Simulation summary

Crystal; Symmetry; Functional; Incompressibility [GPa]
Mo₈Ta₃; #12; DFT (PBEsol); 263